First-principles data

With r2SCAN, we obtain for Ra2Hf6N9(0001) surface (P-31m) a workfunction of 2.6 eV.
With r2SCAN, we obtain for Cr4ZrN5(1 1 2) surface (I4/m) a workfunction of 3.7 eV.